* Ta-Cr compound Ta<sub>7</sub>Cr (space group R-3m): MS-B86bl N(E) within ~0.2 eV of E<sub>F</sub> 1.174 states/eV per atom